First-principles data

optB88-vdW run on Al5 Cr1 (P-62m) finished: density of states within about 0.2 eV of the Fermi energy = 0.796 states/eV per atom, spin polarization near the Fermi level = -77.57 %, maximum atom-resolved spin moment = 1.111 Bohr magnetons
DFT-PBEsol run on TiAl3-type Pd3In (I4/mmm), [100] axis strained uniaxially by -1.5% finished: density of states within about 0.2 eV of the Fermi energy = 0.470 states/eV per atom, average Fermi velocity = 5.661 10⁵ m/s, E_strained − E_unstrained = 1.199 meV/atom, applied uniaxial stress (σ > 0 for tension) = -1.497 GPa
DFT-r2SCAN run on Mn6 O1 (P-31m) finished: density of states within about 0.2 eV of the Fermi energy = 1.023 states/eV per atom
r2SCAN+rVV10 run on Fe1 Nb6 Sb2 (P-62m), at the lattice parameters of Zr6FeSb2 finished: density of states within about 0.2 eV of the Fermi energy = 0.827 states/eV per atom
TASK run on MoInO2 (R-3m) finished: density of states within about 0.2 eV of the Fermi energy = 0.419 states/eV per atom, average Fermi velocity = 6.190 10⁵ m/s
DFT (LDA) run on Cd2 O3 Zn1 (P-3m1) finished: density of states within about 0.2 eV of the Fermi energy = 0.218 states/eV per atom
DFT-PBEsol run on TaAg8 (I4/mmm) finished: density of states within about 0.2 eV of the Fermi energy = 0.612 states/eV per atom, G_VRH = 32.88 GPa, Young's modulus E in the Hill approximation = 90.95 GPa, single-crystal elastic constant C11 = 168.4 GPa, single-crystal elastic constant C12 = 88.58 GPa, single-crystal elastic constant C13 = 128.7 GPa
DFT (LDA) run on Au5 Cu1 (C2/m) finished: density of states within about 0.2 eV of the Fermi energy = 0.279 states/eV per atom
DFT-r2SCAN run on Nb1 Ru1 (Pm-3m), at the lattice parameters of VRu finished: density of states within about 0.2 eV of the Fermi energy = 1.111 states/eV per atom, average Fermi velocity = 4.337 10⁵ m/s, single-crystal elastic constant C12 = 518.1 GPa, single-crystal elastic constant C44 = 137.7 GPa
DFT-r2SCAN run on SrAu2Ga2 (P4/nmm), at 3 GPa finished: density of states within about 0.2 eV of the Fermi energy = 0.410 states/eV per atom
DFT-PBEsol run on Al1 C2 Ta2 Zr3 (P3m1) finished: density of states within about 0.2 eV of the Fermi energy = 0.643 states/eV per atom
DFT-r2SCAN run on ZrPtAu7 (Imm2) finished: density of states within about 0.2 eV of the Fermi energy = 0.500 states/eV per atom, G_VRH = 18.19 GPa, Young's modulus E in the Hill approximation = 52.47 GPa, Voigt-Reuss-Hill Poisson ratio ν_VRH = 0.442, speed of sound (longitudinal, polycrystalline) = 3.182 km s⁻¹, transverse elastic wave velocity in the polycrystal = 1.024 km s⁻¹
optPBE-vdW run on Al4 Fe1 Ge2 Y2 (I4/mmm) finished: density of states within about 0.2 eV of the Fermi energy = 0.425 states/eV per atom
SG4 run on Ge2 Ru1 Sn3 Y3 (P-62m), uniaxially strained by +1.5% along [1-100], zero transverse strain finished: density of states within about 0.2 eV of the Fermi energy = 0.554 states/eV per atom
DFT-r2SCAN run on Au1 Pb2 Pt1 (P-3m1) finished: density of states within about 0.2 eV of the Fermi energy = 0.439 states/eV per atom, average Fermi velocity = 8.691 10⁵ m/s
r2SCAN+SOC run on Ni1 Pt1 Ta2 (Pmm2), pressure: 2 GPa finished: density of states within about 0.2 eV of the Fermi energy = 0.914 states/eV per atom, average Fermi velocity = 3.185 10⁵ m/s
rMS-RPBEl run on PdNiInSn (P4mm) finished: density of states within about 0.2 eV of the Fermi energy = 0.380 states/eV per atom, average Fermi velocity = 6.569 10⁵ m/s
TM run on TiZnGa2 (P4/mmm) finished: density of states within about 0.2 eV of the Fermi energy = 0.272 states/eV per atom, average Fermi velocity = 6.911 10⁵ m/s
TPSS run on Fe1 Li1 P1 (P4/nmm), pressure: 1.5 GPa finished: density of states within about 0.2 eV of the Fermi energy = 0.510 states/eV per atom
DFT-PBEsol run on D019 Ni3In, spin polarization neglected finished: density of states within about 0.2 eV of the Fermi energy = 1.411 states/eV per atom, total energy minus that of the run with ferromagnetic starting moments = 2.52 meV per Ni atom
DFT-r2SCAN run on Mo4 Nb1 Ti3 (P4/mmm) finished: density of states within about 0.2 eV of the Fermi energy = 1.358 states/eV per atom
HSE12s run on Cu1 Ni1 Pt1 Ti1 (Pmmm), pressure: 6 GPa finished: density of states within about 0.2 eV of the Fermi energy = 0.580 states/eV per atom, average Fermi velocity = 3.579 10⁵ m/s
HISS+SOC run on Nb (Im-3m), -0.8% biaxial strain in the (110) plane finished: density of states within about 0.2 eV of the Fermi energy = 1.201 states/eV per atom, average Fermi velocity = 6.785 10⁵ m/s, E_strained − E_unstrained = 1.710 meV/atom, mean in-plane stress σ∥ (positive = tensile) = -1.363 GPa
DFT-HSE06 run on CdMg5 (P-62m) finished: density of states within about 0.2 eV of the Fermi energy = 0.278 states/eV per atom
r2SCAN+rVV10+SOC run on Co1 Ga5 U1 (P4/mmm), +1% (001) biaxial strain finished: density of states within about 0.2 eV of the Fermi energy = 0.641 states/eV per atom, E_strained − E_unstrained = 2.347 meV/atom, mean in-plane stress σ∥ (positive = tensile) = 2.205 GPa
rSCAN run on Ge2 Ni1 Pd2 W1 (P-4m2), pressure: 12 GPa finished: density of states within about 0.2 eV of the Fermi energy = 0.935 states/eV per atom
DFT-PBEsol run on Al1 Co1 Nb1 Ru1 (F-43m) finished: density of states within about 0.2 eV of the Fermi energy = 0.559 states/eV per atom, average Fermi velocity = 2.880 10⁵ m/s, spin polarization near the Fermi level = 66.96 %, G_VRH = 84.00 GPa, Young's modulus E in the Hill approximation = 224.1 GPa, single-crystal elastic constant C11 = 296.3 GPa
SCAN+rVV10 run on Cu1 Ni1 Y1 (Pmma), +1% (100) biaxial strain finished: density of states within about 0.2 eV of the Fermi energy = 0.614 states/eV per atom
DFT-r2SCAN run on Ge2 Ni2 Ru1 Ti1 (P4mm) finished: density of states within about 0.2 eV of the Fermi energy = 1.023 states/eV per atom, G_VRH = 19.39 GPa, Young's modulus E in the Hill approximation = 56.25 GPa, single-crystal elastic constant C11 = 197.7 GPa, single-crystal elastic constant C12 = 193.0 GPa, single-crystal elastic constant C13 = 169.6 GPa
DFT (LDA) run on CuFe2Se4 (C2/m) (remark: doubtful: the result may owe much to the strain of another method's geometry) finished: density of states within about 0.2 eV of the Fermi energy = 1.038 states/eV per atom, spin polarization near the Fermi level = -39.34 %, maximum atom-resolved spin moment = 1.627 Bohr magnetons
DFT-r2SCAN run on Se3 Sr4 (R-3m) finished: density of states within about 0.2 eV of the Fermi energy = 0.195 states/eV per atom, G_VRH = 19.08 GPa, Young's modulus E in the Hill approximation = 48.15 GPa, single-crystal elastic constant C11 = 61.48 GPa, single-crystal elastic constant C12 = 20.08 GPa, single-crystal elastic constant C13 = 19.00 GPa
DFT-PBEsol run on Ag1 S2 Te1 (Pmn21), +2% (010) biaxial strain (remark: doubtful: the average over energy may be far from the value at the Fermi level itself, and can even change the other way) finished: density of states within about 0.2 eV of the Fermi energy = 0.241 states/eV per atom